Simulation summary

[GGA-PBEsol] Y6As2PTe3 (space group P-1), substitutional chlorine impurity at the tellurium site (Cl(Te)) (site 2 of 2), 1 in 9: substitution energy = -0.07 eV
[r2SCAN meta-GGA] Nb8MnReMo2 (space group C2/m): volume = 16.7 Å³ per atom
[DFT-LDA] LuAu4 (space group I4/m), (101) surface, 10.5 Å film: density of states within about 0.2 eV of the Fermi level = 0.381 states/eV per atom
[r2SCAN meta-GGA] Mg2Mo4Ni5Rh (space group I4/mmm): volume = 13.4 Å³ per atom
[HSE06 hybrid DFT] Ta4Pt (space group I4/m), (100) face, 7.1 Å film: density of states within about 0.2 eV of the Fermi level = 0.623 states/eV per atom
[r2SCAN meta-GGA] TaSn2 (space group P3112), neutral O interstitial, 27-atom cell, Ta-rich: formation energy = -1.16 eV
[revTPSS] rhombohedral BiFeO3 (space group R3c), substitutional scandium impurity at the iron site (Sc(Fe)), 1 in 8 (remark: doubtful: it includes the strain energy of another functional's geometry): substitution energy = -5.30 eV
[r2SCAN meta-GGA] SiGeC2 (space group Cm): mean distance from Si to its 4 nearest neighbours = 1.896 Å, mean distance from Ge to its 4 nearest neighbours = 1.970 Å
[r2SCAN meta-GGA] Zn12In (space group I4/mmm): lattice constant a = 8.925 Å, lattice constant c = 5.092 Å
[GGA-PBEsol] HfTiNbSi6 (space group Imm2): formation energy = -0.49 eV per atom
[r2SCAN meta-GGA] scheelite-type BaWO4, substitutional bismuth impurity at the tungsten site (Bi(W)), 1 in 4: net spin moment of the cell = 1 μB, largest spin moment on one atom = 0.281 μB
[BEEF-vdW] Sc2C (space group R-3m), (10-11) face, 14.1 Å film: density of states within about 0.2 eV of the Fermi level = 0.889 states/eV per atom
[PET-MAD-S 1.6 (machine-learned potential)] YSi (space group P21/m): shear modulus (Hill average) = 61.34 GPa, Young's modulus (Hill average) = 144.2 GPa, Poisson's ratio (Hill average) = 0.176, longitudinal speed of sound in a polycrystal = 5.907 km/s, transverse speed of sound in a polycrystal = 3.706 km/s, elastic Debye temperature = 435.2 K
[GGA-PBEsol] W5Mo (space group P4/mmm), (110) face, 8.9 Å film: surface energy = 3.51 J/m²
[r2SCAN meta-GGA] ordered Ga0.75Al0.25N (space group I-42m), neutral aluminum-on-gallium antisite (Al(Ga)) (site 1 of 2), 32-atom cell: mean outward shift of the defect site's first shell of neighbours = -0.052 Å, largest shift of a host atom = 0.053 Å
[DFT-LDA] MgLa2YO (space group P4/mmm): density of states within about 0.4 eV of the Fermi level = 0.875 states/eV per atom
[GGA-PBEsol] Mn4PdPtNi6 (space group C2/m) (remark: doubtful: it relaxed to a cell whose proportions differ from the given one's by over 8%): density of states within about 0.4 eV of the Fermi level = 0.995 states/eV per atom, spin polarisation near the Fermi level = 31.77 %, largest spin moment on one atom = 3.300 μB, energy of mixing from Mn2PtNi3 and Mn2PdNi3 in the Cmmm structure = -1.958 meV/atom
[HSE06 hybrid DFT] SrHfPt (space group P4/nmm), (100) face, 7.0 Å film: calculated band gap = 0.00 eV
[r2SCAN+rVV10] Fe3GaSn2 (space group P6/mmm), neutral missing gallium atom (v(Ga)), 36-atom cell (remark: doubtful: the moment doesn't fit the electron count, so bands are partly filled on this k-mesh): net spin moment of the cell = 1.428 μB, largest spin moment on one atom = 2.647 μB
[HISS] arsenopyrite-type RhP2 (space group P21/c), (100) face, 10.6 Å film: ionization potential = 5.77 eV
[HSE06+D3] HfW2O8 (space group P-3m1), sheet, 2 layers: cleavage energy = 0.44 J/m²
[r2SCAN meta-GGA] LaRhGe2 (space group Cmcm), neutral missing lanthanum atom (v(La)), 32-atom cell: density of states within about 0.4 eV of the Fermi level = 0.516 states/eV per atom
[N12-SX] chalcopyrite AgAlS2 (space group I-42d), neutral Al vacancy, 40-atom cell (remark: doubtful): calculated widest gap near the Fermi level = 2.572 eV, net spin moment of the cell = 3 μB, largest spin moment on one atom = 0.287 μB [experimental value: undoped AgAlS2 (chalcopyrite, I-42d): band gap = 3.13 eV]
[HSE06 hybrid DFT] Pt2SSe2Te (space group P21), sheet, 2 layers (remark: doubtful): ionization potential = 6.18 eV
[r2SCAN meta-GGA] rutile-type RuO2, substitutional arsenic impurity at the ruthenium site (As(Ru)), 1 in 8: substitution energy = 0.06 eV
[HSE12s] TiW3N4 (space group Imm2): calculated band gap = 0.00 eV
[MEAM (force field)] Co3Ni2 (space group R-3m), (11-20) face, 7.3 Å film: surface energy = 2.03 J/m²
[HSE06 hybrid DFT] Rb2LiRhBr6 (space group P-3m1), (10-10) face, 12.6 Å film: calculated band gap = 3.12 eV
[r2SCAN meta-GGA] LiZrPdAl (space group F-43m), substitutional hafnium impurity at the zirconium site (Hf(Zr)), 1 in 8: substitution energy = 0.16 eV
[r2SCAN+rVV10] Ca2PbBr6, neutral lead-on-calcium antisite (Pb(Ca)) in a sheet, 27-atom cell: ionization potential = 7.33 eV
[HSE12] F6Rb2Rh (space group #164), K atom occupying a Rb lattice site, 1-in-6 replacement (remark: doubtful): calculated widest gap near the Fermi level = 2.924 eV
[HSE06 hybrid DFT] Gd2AgZn (space group P4/mmm), (110) face, 10.1 Å film (remark: doubtful: it includes the strain energy of another functional's geometry): surface energy = 1.02 J/m²